Simulation summary

zinc-blende aluminum phosphide
functional: HSE06 (partly with r2SCAN force constants) + Boltzmann transport (3- and 4-phonon and isotope scattering)
remark: only informally compared with measurements
κ_lat at 300 K with boundary scattering (L = 20 nm): 14.3 W/m-K
κ_lat at 300 K with boundary scattering (L = 100 nm): 36.6 W/m-K
κ_lat at 300 K with boundary scattering (L = 1000 nm): 74.8 W/m-K

diamond-cubic Ge [Fd-3m], interstitial Mg, charge +2, no free-carrier scattering, 1e20 defects/cm³
functional: r2SCAN + T-matrix and Boltzmann transport
remark: this method missed its lab check on dopants that give free carriers
lattice thermal conductivity at 300 K with defect scattering from force-constant changes only (defect mass neglected): 49.1 W/m-K

zinc-blende GeSi, vanadium on the Si site, ordered approximant, q = -1 defect with 2 unpaired e⁻, 1E20 defects/cc, free-carrier scattering not included
functional: HSE06 (partly with r2SCAN force constants) + T-matrix and Boltzmann transport
remark: the same calculation in r2SCAN missed its lab check on dopants that give free carriers; leaves out scattering by the defect's spin or reorientation; from a small supercell, whose images affect the defect strongly; the real, disordered material conducts heat much less well
LTC at 300 K with the defect modelled solely by its mass difference ΔM: 118 W/m-K
κ_lat at 300 K with the defect modeled as a pure force-constant perturbation: 53.1 W/m-K

corundum (aluminum oxide), S on the O site, direction-averaged, at a neutral defect density of 1e20 cm^-3
functional: HSE06 (partly with r2SCAN force constants) + T-matrix and Boltzmann transport
remark: the same calculation in r2SCAN missed its lab check
κ_lat at 300 K with boundary scattering (L = 20 nm): 11.1 W/m-K
κ_lat at 300 K with boundary scattering (L = 100 nm): 18.0 W/m-K
κ_lat at 300 K with boundary scattering (L = 1000 nm): 26.7 W/m-K

wurtzite gallium nitride [P63mc], Sc on the Ga site, direction-averaged, at a neutral defect density of 1e20 cm^-3
functional: HSE06 (partly with r2SCAN force constants) + T-matrix and Boltzmann transport
remark: the same calculation in r2SCAN missed its lab check; from a small supercell, whose images affect the defect strongly
κ_lat at 300 K with boundary scattering (L = 20 nm): 19.7 W/m-K
κ_lat at 300 K with boundary scattering (L = 100 nm): 50.9 W/m-K
κ_lat at 300 K with boundary scattering (L = 1000 nm): 106 W/m-K

BN (boron nitride) [F-43m], Fe on the B site, 1×10^20 uncharged defects per cm³, each with 5 unpaired electrons
functional: PBEsol (partly with r2SCAN force constants) + T-matrix and Boltzmann transport
remark: the same calculation in r2SCAN missed its lab check; leaves out scattering by the defect's spin or reorientation
κ_lat at 300 K with boundary scattering (L = 20 nm): 57.3 W/m-K
κ_lat at 300 K with boundary scattering (L = 100 nm): 137 W/m-K
κ_lat at 300 K with boundary scattering (L = 1000 nm): 232 W/m-K

zincite (zinc oxide), vacant Zn lattice site, charge state -2, free-carrier scattering neglected, defect concentration 1 × 10²⁰ cm⁻³, directionally averaged
functional: PBEsol (partly with r2SCAN force constants) + T-matrix and Boltzmann transport
remark: the same calculation in r2SCAN missed its lab check on dopants that give free carriers; the defect's scattering is probably a little low; a lower structure may have been missed; this charge state may not be the stable one; rough, as an atom is too loosely held to be harmonic
κ_lat at 300 K with boundary scattering (L = 20 nm): 7.46 W/m-K
κ_lat at 300 K with boundary scattering (L = 100 nm): 11.7 W/m-K
κ_lat at 300 K with boundary scattering (L = 1000 nm): 16.2 W/m-K

rutile germania, Ga on the Ge site, charge state -1, free-carrier scattering neglected, defect concentration 1 × 10²⁰ cm⁻³, directionally averaged
functional: PBEsol (partly with r2SCAN force constants) + T-matrix and Boltzmann transport
remark: the same calculation in r2SCAN missed its lab check on dopants that give free carriers; the defect's scattering is probably a little low
κ_lat at 300 K with the defect modeled as a pure force-constant perturbation: 43.0 W/m-K